First-principles data

- Rb2TiCl6 (P-3m1): PBEsol ε(0) 9.7
- RbRuF₆ (R3̄m, #166): r2SCAN formation energy per atom -2.39 eV atom⁻¹
- Sn₇Ge₃PbSi (P3m1, #156): rVV10 density of states within about 0.4 eV of the Fermi energy 0.119 states/eV per atom
- chalcopyrite AgAlS₂ (I4̄2d, #122): PBEsol ε(0) 8.3
- TiMoCu (P4/nmm): PET-MAD-S 1.6 (machine-learned potential) lowest Γ-point phonon frequency excluding acoustic modes (imaginary reported as negative) 103.6 1/cm
- GaB4As4Sb (Imm2): optPBE-vdW formation energy per atom 0.12 eV atom⁻¹
- RbNaMg₂Sb₂ (P4mm, #99): PBEsol formation energy per atom -0.52 eV atom⁻¹
- Nb₂MoO₈ (Cm, #8): HSE06 maximum zone-centre phonon frequency ω_max of the modelled cell 983.3 1/cm
- Mg5TiSn2 (C222), on the lattice of Mg5TiAl2: PBEsol+DMFT largest long-lived d-shell local moment in the paramagnetic state 0.911 μ_B, max. instantaneous d moment 1.966 μ_B, mass enhancement m*/m 1.538
- TiCo₂Al₂ (I4/mmm, #139): optB86b-vdW net magnetization 0.50 μB per atom
- Ba₂FeTaO₆ (Fm3̄m, #225): MACE-MPA-0 (machine-learned potential) (remark: not the ground state) lowest Γ-point phonon frequency excluding acoustic modes (imaginary reported as negative) 116.5 1/cm
- BaLa2S4 (Fd-3m): r2SCAN formation energy per atom -2.45 eV atom⁻¹
- MgAuCuGa (F-43m): SG4 bulk elastic modulus 108 GPa
- Hf₄RhIn (P4/mmm, #123): r2SCAN+D3(BJ) formation energy per atom -0.45 eV atom⁻¹
- NaAgSe (P63/mmc): PBEsol bulk elastic modulus 36 GPa
- Ag₂Te₂Se (C2/m, #12): HSE06 density of states within about 0.2 eV of the Fermi energy 0.359 states/eV per atom, G_VRH 6.40 GPa, modulus of elasticity (Hill average) 18.45 GPa, Poisson's ratio (Hill) 0.443, longitudinal sound speed in the polycrystalline material 2.992 km/s, shear sound speed (polycrystalline) 0.959 km/s
- Zr₃S₅Te (P3m1, #156): r2SCAN+rVV10 formation energy per atom -1.73 eV atom⁻¹
- Ca₂CdPd₂ (C2/m, #12): r2SCAN+D3(BJ) V/N 22.1 Å3/atom
- MgCd₅S₆ (Cm, #8), under biaxial strain of -3.6% in the (010) plane: PBEsol lowest Γ-point phonon frequency excluding acoustic modes (imaginary reported as negative) 37.67 1/cm
- In₂Ga₄NP₄As (P1, #1), under biaxial strain of +0.5% in the (100) plane: PET-OMAD-S+D3(BJ) (machine-learned potential) lowest Γ-point phonon frequency excluding acoustic modes (imaginary reported as negative) 60.25 1/cm
- CaLaNi (Cmcm, #63): vdW-DF-cx density of states within about 0.2 eV of the Fermi energy 0.890 states/eV per atom
- YAuO₂ (R3̄m, #166): LDA V/N 15.7 Å3/atom
- TaNbP₄ (P1, #1): HISS V/N 15.6 Å3/atom
- PbCd₃Zn₂Se₆ (Cm, #8): HSE06 V/N 27.5 Å3/atom
- V₂Pd (P4/nmm, #129), at 4 GPa: SCAN density of states within about 0.2 eV of the Fermi energy 0.854 states/eV per atom
- Hf2B3C (Imm2), on the lattice of Y2B3C: PET-OMAD-S (machine-learned potential) lowest Γ-point phonon frequency excluding acoustic modes (imaginary reported as negative) 90.58 1/cm
- HfTi₂S₃Se₃ (P3m1, #156): rVV10 formation energy per atom -1.32 eV atom⁻¹
- KInH2 (Cmcm): PBEsol bulk elastic modulus 16 GPa
- Hg₂SSe (P3m1, #156): Stillinger-Weber (force field) G_VRH 21.30 GPa, modulus of elasticity (Hill average) 57.09 GPa, ΔE (vs. I4̄2d phase) 3.59 meV atom⁻¹, Poisson's ratio (Hill) 0.340, longitudinal sound speed in the polycrystalline material 3.313 km/s, shear sound speed (polycrystalline) 1.631 km/s
- Zn2Ge2P3Sb (C2), -3.6% uniaxial strain along [010]: HSE06 calculated band gap 1.30 eV
- MgZn₅Te₆ (P3m1, #156), under biaxial strain of +1.6% in the (101̄0) plane: r2SCAN (remark: without LO-TO splitting) maximum zone-center phonon frequency (no LO-TO splitting) 279 1/cm
- Li₂NbSbO₆ (R3̄, #148): PBEsol V/N 10.5 Å3/atom